DFT results

We ran hybrid DFT (HSE06) on Sn2Nb2O7 (space group C2/m) and found that its cell length a is 8.013 Å, its unit-cell parameter b is 7.365 Å, its unit-cell parameter c is 5.427 Å and its conventional unit-cell parameter β is 94.44 degrees.

When F substituting for N (site 2 of 2) in Zr8Al4CN3 (space group P-3m1) (1 in 9) is calculated with DFT-PBEsol, the substitutional energy is 1.27 eV.

We ran r²SCAN0 on Mn substituting for Sb in rhombohedral Sb2Te3 (space group R-3m) (1 in 14) (remark: doubtful: the k-mesh, or the interpolation on it, may be too coarse) and found that its total spin magnetic moment of the cell is 4 Bohr magnetons.

When InP (F-43m) is measured, the surface energy is 0.86 J/m² (single crystal, (110) face, indentation bend fracture). We ran DFT (LDA) on the (100) surface of InP (space group P42/mnm) (14.3 Å film) (remark: doubtful: it includes the strain energy of another functional's geometry) and found that its γ_surf is 0.55 J/m².

When Bi4AlGa3O12 (space group P2) is calculated with DFT (r2SCAN), the E_f is -1.86 eV per atom.

We ran DFT (LDA) on a (010)-oriented surface of Ag2AlTe3 (space group Cc) (t_film = 6.6 Å) and found that its calculated band gap is 0.00 eV.

When a (11-20)-oriented surface of ScInO (space group R-3m) (t_film = 10.3 Å) is calculated with hybrid DFT (HSE06), the calculated band gap is 0.00 eV.

When MgAg2SiSSe3 (space group Cm) is calculated with SevenNet-0+D3(BJ) (machine-learned potential), the isotropic shear modulus μ (Hill approximation) is 5.14 GPa, the aggregate Young's modulus Y (VRH) is 14.90 GPa, the polycrystalline Poisson's ratio ν (Hill average) is 0.449, the longitudinal acoustic velocity (polycrystalline average) is 3.456 km/s, the polycrystalline shear wave velocity is 1.049 km/s and the Debye temperature from elastic constants is 123.6 K.

When Zr2Ag3 (space group I4/mmm) is calculated with DFT-PBEsol, the lowest zone-centre optic mode frequency (negative when imaginary) is 103.2 cm⁻¹.

We ran DFT-PBEsol on Cs4IrS4 (space group C2/m) (remark: not the ground state) and found that its mean nearest-neighbour distance of S is 2.298 Å.

We ran DFT-PBEsol on a neutral vacancy on the Ni sublattice (site 1 of 4) in Ni7Ge4 (space group P-6m2) (33-atom host supercell) and found that its density of states within about 0.4 eV of the Fermi energy is 0.546 states/eV per atom.

We ran DFT-PBEsol on Ca6SeTe5 (space group C2/m) and found that its V/N is 30.2 Å3/atom.

We ran GW (G0W0 from r²SCAN) on the (100) surface of CsHSe (space group P21/m) (9.5 Å film) (remark: doubtful) and found that its calculated band gap is 5.40 eV.

When CaPd7 (space group Fm-3m) is calculated with DFT (r2SCAN), the cell length a is 7.963 Å.

We ran mBEEF on a neutral vacancy on the Sb sublattice in Ba2Zn2AsSbF2 (space group P4mm) (32-site supercell, all Δμ = 0 relative to the elemental phases) (remark: doubtful: it includes the strain energy of another functional's geometry) and found that its energy of formation is 1.97 eV.

We ran BEEF-vdW on CmCl3 (space group P63/m) (remark: doubtful: it includes the strain energy of another functional's geometry) and found that its E_f is -2.31 eV per atom.

When a (110) film of CdSiSb2 (thickness: approx. 9 Å, indexing: ordered cell, substitution: As for outermost Sb) is calculated with DFT-PBEsol, the average nearest-neighbour interatomic distance is 2.526 Å, the geometric thickness (center to center of the outermost atoms) is 7.288 Å and the substituent–host NN distance in the slab is 2.274 Å.

We ran TASK on a (100)-oriented surface of RbKSb2S4 (space group C2) (t_film = 7.6 Å) and found that its electron affinity is 1.49 eV.

When a (001)-oriented surface of HfCrSi (space group Pnma) (t_film = 11.7 Å) is calculated with DFT (r2SCAN), the vacuum work function is 4.20 eV.

When In5GaP4Sb2 (space group Cm) is calculated with B1WC, the calculated maximum gap around the Fermi energy is 0.287 eV and the calculated ε(lowest unoccupied) − ε(highest occupied) is 0.287 eV.

We ran DFT (r2SCAN) on Cs2InBr2Cl3 (space group Fmm2) and found that its K_0 is 10 GPa.

We ran DFT (r2SCAN) on the (10-10) surface of Sc6RuP2 (space group P-62m) (12.4 Å film) and found that its vacuum work function is 2.87 eV.

When a neutral vacancy on the Nb sublattice (site 3 of 5) in Ta2Nb9 (space group C2/m) (33-atom host supercell) is calculated with r²SCAN+rVV10, the density of states within about 0.4 eV of the Fermi energy is 1.286 states/eV per atom.

When Sn4Ge4SeSTe6 (space group Pm) is calculated with DFT (r2SCAN) (remark: doubtful), the hole conductivity effective mass (directional harmonic mean) is 0.049 mₑ.

When a neutral vacancy on the Na sublattice (4-fold site) in Na2MgAlF7 weberite (44-atom host supercell) is calculated with SOGGA11, the total spin magnetic moment of the cell is 1 Bohr magnetons and the largest on-site spin moment is 0.082 Bohr magnetons.

When a neutral vacancy on the O sublattice (next to 4 Bi) in BaBi4O6Cl2 (space group I4/mmm) (26-site supercell, all Δμ = 0 relative to the elemental phases) is calculated with MACE-MPA-0 (machine-learned potential) (remark: doubtful: it includes the strain energy of another functional's geometry), the energy of formation is 3.89 eV.

We ran DFT (LDA) on a (100)-oriented surface of ScZr2Zn5 (space group I4/mmm) (t_film = 4.4 Å) (remark: doubtful: it includes the strain energy of another functional's geometry) and found that its γ_surf is 1.97 J/m².

When a neutral Rb interstitial in Cs2RbAlCl6 (space group Fm-3m) (30-atom host supercell) is calculated with hybrid DFT (HSE06), the calculated maximum gap around the Fermi energy is 4.287 eV, the calculated ε(lowest unoccupied) − ε(highest occupied) is 0.956 eV, the total spin magnetic moment of the cell is 1 Bohr magnetons and the largest on-site spin moment is 0.446 Bohr magnetons.

We ran DFT-PBEsol on a Se atom occupying an I lattice site in RbSr2O6I (space group R-3) (1 in every 4 substituted) and found that its total spin magnetic moment of the cell is 1 Bohr magnetons and its largest on-site spin moment is 0.149 Bohr magnetons.

We ran hybrid DFT (HSE06) on a vanadium atom occupying a Ta lattice site in TaNb2AlB8 (space group P6/mmm) (1 in every 4 substituted) and found that its substitutional energy is -0.09 eV.

We ran SCAN on a Mn atom occupying a Te lattice site in TeO2 (space group P212121) (1 in every 8 substituted) (remark: doubtful: it includes the strain energy of another functional's geometry) and found that its substitutional energy is -1.18 eV.

When In substituting for Ge (next to 1 Al and 3 Ge) in AlGeP (space group P3m1) (1 in 8) is calculated with DFT (r2SCAN), the substitutional energy is 1.17 eV.